Calculations on LaRu2SiAs in I4mm (at 2 GPa) with MS-PBEl yield an average volume per atom of 17.7 Å³/atom.